{"formula": "boron nitride", "sg": "P63/mmc", "xc": "r2SCAN+rVV10", "remark": "no self-trapped carrier was found", "energy gain upon hole self-trapping [eV]": 0.00}